Computed values

formula; space group; system; theory; remark; result
CdHg3Se2Te2; R3m; -; Stillinger-Weber (force field); -; volume 30.8 Å³/atom
YHf2Rh3; P4/mmm; (101) surface, 9.2 Å film; vdW-DF3-opt1; -; computed band gap 0.00 eV
YH2Cl(11-20) surface; P6/mmm; 15.2-Å-thick slab; r²SCAN; -; surface energy 0.57 J/m2
ThFeH6; R-3m; Y substituting for Th, 1 in 4; GGA-PBEsol; -; "net spin moment of the cell 1 μB; largest spin moment on one atom 0.371 μB"
ZrTaCo4; F-43m; -; WC; -; computed band gap 0.00 eV
Y4SnC2Bi; P-6m2; -; r²SCAN; -; density of states within about 0.4 eV of the Fermi level 0.291 states/eV per atom
MgCd3Zn2Te5S; Cm; -; GGA-PBEsol; -; "energy of mixing from MgCd3Zn2S6 and MgCd3Zn2Te6 in the Cm structure 42.38 meV/atom; hole mass (harmonic mean over directions) 0.212 m_e"
KMg2Cd2As3(11-20) surface; R-3m; 4.4-Å-thick slab; r²SCAN; -; electron affinity 2.73 eV
CdAlAsSe; R3m; (11-20) surface, 8.2 Å film; HSE; -; ionization energy 6.08 eV
Mg2Cd4SSe5; P1; -; GGA-PBEsol; -; "longitudinal speed of sound in a polycrystal 3.891 km/s; transverse speed of sound in a polycrystal 1.779 km/s; elastic Debye temperature 199.2 K"
Y2NiAl8; P4/mmm; neutral Y vacancy, 33-atom cell, from the pure elements; GGA-PBEsol; -; formation energy 2.68 eV
Ta5Cu4Ge4; I4/m; -; r²SCAN; -; computed band gap 0.00 eV
thortveitite-type In2Si2O7; -; Pt_In, sublattice concentration 1/6; LDA; doubtful; computed widest gap near the Fermi level 0.801 eV
TaRh2Ga; P4/mmm; neutral V_Ga, supercell size: 32 atoms; SOGGA; -; density of states within about 0.4 eV of the Fermi level 0.575 states/eV per atom
V4Co3Ru; Im-3m; -; r2SCAN+rVV10; -; formation energy -0.20 eV/atom
RbLiZnO2; C2/m; (100) surface, 14.3 Å film; r²SCAN; -; electron affinity 0.80 eV